{"formula": "Hf2CN", "sg": "I41/amd", "xc": "WC", "enthalpy of formation [eV per atom]": -1.68}
{"formula": "BaZnBO3F", "sg": "P-6", "case": "+3% (11-20) biaxial strain", "xc": "HSE06", "calculated smallest direct gap [eV]": 5.799}
{"formula": "InGaO3", "sg": "Cmc21", "case": "+0.75% uniaxial strain along [100]", "xc": "rVV10", "elastic strain energy [meV atom⁻¹]": 0.381, "uniaxial tensile stress (negative in compression) [GPa]": 1.246}
{"formula": "Sc2FeRu", "sg": "P4/mmm", "xc": "PBEsol", "net spin moment [μB/atom]": 0.29}
{"formula": "Sc4S3O5", "sg": "Cm", "xc": "PBEsol", "bulk elastic modulus [GPa]": 42}
{"formula": "MnGa4", "sg": "Im-3m", "case": "under 4 GPa pressure", "xc": "PBEsol+DMFT", "maximum dynamically screened moment of a d shell in the paramagnetic state [Bohr magnetons]": 0.614, "max. d-shell μ_inst [Bohr magnetons]": 1.969, "quasiparticle mass renormalization": 1.653}
{"formula": "RhPt2Zn", "sg": "Cmmm", "case": "-4.5% biaxial strain in the (001) plane", "xc": "HSEsol", "cell volume per atom [Å³/atom]": 13.3}
{"formula": "SrAu2GaSn", "sg": "Imm2", "xc": "LDA", "remark": "doubtful: it includes the strain energy of another functional's geometry", "enthalpy of formation [eV per atom]": -0.57}